[TASK on r²SCAN+rVV10 geometries] a shorted capacitor of polar (Pca21) Hf0.5Zr0.5O2 (111) between Pt(111) electrodes, 6 cation planes thick, ordered alloy, fcc Pt strained to fit the film, abrupt single-domain model, polarization counted from cubic fluorite, with 1/2 O removed for each outermost cation at its top interface, polarized away from the top interface (remark: the same calculation in HSE06 missed its lab check): conduction-band offset from the electrode Fermi level (P away from the interface) = 2.50 eV, electron Schottky barrier height with polarization pointing toward the interface = 2.77 eV, hole Schottky barrier height with polarization pointing away from the interface = 2.82 eV, hole SBH at the interface on the head side of the polarization vector = 2.55 eV
[r²SCAN+rVV10] a shorted capacitor of polar (Pca21) Hf0.5Zr0.5O2 (001) between Ti-ended TiN(111) electrodes, 8 cation planes thick, ordered alloy, rock-salt TiN strained to fit the film, abrupt single-domain model, polarization counted from cubic fluorite, with 1/2 O added and 1/2 H added for each outermost cation at its top interface, polarized away from the top interface (remark: the same calculation in HSE06 missed its lab check; the film became distorted at an interface): conduction-band offset from the electrode Fermi level (P away from the interface) = 0.78 eV, electron Schottky barrier height with polarization pointing toward the interface = 0.35 eV, hole Schottky barrier height with polarization pointing away from the interface = 3.80 eV, hole SBH at the interface on the head side of the polarization vector = 4.23 eV